[Cr(C6H4O2)(OH)(H2O)3](aq), octahedral, quartet, ligand bound by 2 phenolic O; ligand, in any protonation state: catecholate by ωB97M-V/SMD//B3LYP-D4 with 12 explicit outer waters -> total charge on the outer waters from IAO population analysis 0.02 e
amorphous multicomponent oxide with In, Ga and Zn cations in a mole ratio of 5:1:6, H atom (of a hydroxyl; nearest O at 0.972 and 2.47 Å; its O has Zn at 2.02 Å (which has 4 O), In at 2.12 Å (5 O), In at 2.37 Å (6 O); H at 1.73 Å) at two interstitial H from a split H2 (charge 0; as one H on metal and a hydroxyl; the metals nearest to either H are Zn at 1.7 Å, Zn at 1.8 Å, In at 2.7 Å, Zn at 2.7 Å and Zn at 2.7 Å) by HSE06 on r2SCAN geometries (remark: such values missed their lab check, which had only other elements; a learned potential made the glass) -> ²H NMR quadrupolar coupling parameter C_Q 0.281 MHz, electric-field-gradient (EFG) asymmetry η 0.01
gas-phase proton-transfer reaction Rh(CH3O)2Cl + CH3OH → Rh(CH3O)3 + HCl by ωB97M-V//ωB97X-D3(BJ) (remark: this method missed its lab check on activation energies; the saddle lies below the separated products) -> activation enthalpy ΔH‡ at 298 K for the singlet pathway from isolated reactants 42.4 kJ mol⁻¹
IrO2 in #136, Si solute, element-rich limits at μi = μi(pure element) or where a vacancy formation energy reaches zero, other compounds neglected by PBEsol on r2SCAN geometries (remark: not checked against measurements) -> activation energy for interstitial diffusion at equilibrium under Ir-rich conditions, referenced to the most stable site 6.65 eV, activation energy for interstitial diffusion at equilibrium under O-rich conditions, referenced to the most stable site 9.30 eV
SiO2-covered Si(110) capped with HfO2, Si dangling bond (backed by three Si, a centre of the Pb family) with added H near the interface, 0.9 Å into the silicon from its upper (110) interface with SiO2 (interface 1) by HSE06 hybrid DFT (remark: one site in one model; a lower structure may be missing; this method missed its lab check) -> E_bind of H (isolated-atom reference, positive = stable against loss of the atom), same charge 0 with and without the atom 3.00 eV, dissociation energy to release a free H atom with the Fermi level at the VBM of Si (positive if bound) 2.68 eV, energy gained on binding a free hydrogen atom when the Fermi level lies at silicon mid-gap 3.00 eV, binding energy relative to an isolated H atom with the Fermi level at the Si conduction band minimum (positive = bound) 3.00 eV
ordered Hf0.5Zr0.5O2 in #2, cobalt at an interstitial site, ordered phase of the alloy, optimal growth conditions for incorporation, Co chemical potential 0 eV relative to its elemental reference by r2SCAN with HSE06 band edges (remark: a lower state may be missing; not checked against measurements) -> formation energy in the +3 charge state with the Fermi level at the valence band maximum -4.98 eV, formation energy in the +2 charge state with the Fermi level at the valence band maximum -3.64 eV, formation energy in the +1 charge state with the Fermi level at the valence band maximum -0.61 eV, formation energy in the 0 charge state with the Fermi level at the valence band maximum 3.49 eV, formation energy in the -1 charge state with the Fermi level at the valence band maximum 7.93 eV, midgap formation energy 1.74 eV
gas-phase proton-transfer reaction SiCl(CH3)3 + HBr → SiBr(CH3)3 + HCl by transition-state theory with Eckart tunneling on PW6B95-D3(BJ)//ωB97X-D3(BJ) (remark: the same calculation in ωB97M-V missed its lab check on rates) -> base-10 logarithm of the limiting high-pressure rate constant k∞ in cm³ molecule⁻¹ s⁻¹ at 100 °C -33.1, base-10 logarithm of the limiting high-pressure rate constant k∞ in cm³ molecule⁻¹ s⁻¹ at 200 °C -28.8, base-10 logarithm of the limiting high-pressure rate constant k∞ in cm³ molecule⁻¹ s⁻¹ at 300 °C -26.0, base-10 logarithm of the limiting high-pressure rate constant k∞ in cm³ molecule⁻¹ s⁻¹ at 400 °C -24.1
metal-insulator-metal stack (amorphous HfO2, TiN(001) electrodes), Ti atom (bonded to 5 N at 1.98 to 2.17 Å and 1 F at 2.03 Å; bonded to the added F; in the electrode's outer plane) at interstitial F (1.7 Å into the amorphous HfO2 from the electrode's outer plane) in a stack by LAK ΔSCF on r2SCAN geometries (remark: atoms' shifts narrowly missed their lab check; one small model of the interface; the stack has a lower, rebuilt form; includes a wider rearrangement of the stack; atoms move off their sites) -> Ti 2p3/2 core-electron binding energy (CEBE) from the Fermi level, with one-line calibration to experiment 454.97 eV, shift in the titanium 2p binding energy from its average in the interior of the electrode in the structure without the defect -0.08 eV
N3Nb4 in #139, titanium diffusing by the vacancy mechanism, substitutional on the Nb site, paired with V_Nb by optB86b-vdW on r2SCAN geometries (remark: the same calculation in r2SCAN missed its lab check) -> Ea for diffusion at constant cv 3.53 eV
N vacancy near the interface of Si3N4 on polar Al0.25Ga0.75N surfaces, 5.9 Å into the Al0.25Ga0.75N from interface 2, the N face, (000-1), of Al0.25Ga0.75N against Si3N4, at a site bonded to 2 Al + 2 Ga, Fermi level at the VBM of Al0.25Ga0.75N, against N2 molecules by HSE06 hybrid DFT (remark: one site in one model; not checked against measurements) -> E^f (q = +1) 1.62 eV, E^f (q = 0) 5.00 eV, E^f (q = -1) 8.58 eV
AsGa, gallium-on-arsenic antisite paired with nitrogen on the arsenic site, charge 0, spin 1, about Cs symmetry, nucleus: Ga with 3 As at 2.46 to 2.47 Å and 1 Ga at 2.48 Å, 2.48 Å from the atom with the most spin by PBEsol on HSE06 geometries (remark: the ground state is unsure; the isotropic part lacks core polarization) -> Fermi contact term for ⁶⁹Ga 79.9 MHz, dipolar hyperfine coupling T(⁶⁹Ga) (A∥ = A_iso + 2T) 8.96 MHz
cubic O3Y2 in #206, diffusion of interstitial cobalt, path: the lowest for long-range travel, charge +1 by r2SCAN meta-GGA (remark: the supercell may bias an open shell's anisotropy; not checked against measurements) -> diffusion barrier at -1.5% volume change under isotropic (hydrostatic) strain 1.125 eV, diffusion barrier at +1.5% volume change under isotropic (hydrostatic) strain 1.049 eV, migration energy at -2% biaxial strain in the (001) plane for the most favorable orientation 1.074 eV, migration energy at +2% biaxial strain in the (001) plane for the most favorable orientation 0.982 eV, migration energy at -1% strain under uniaxial stress along [110], most favorable orientation 1.047 eV, migration energy at +1% strain under uniaxial stress along [110], most favorable orientation 1.046 eV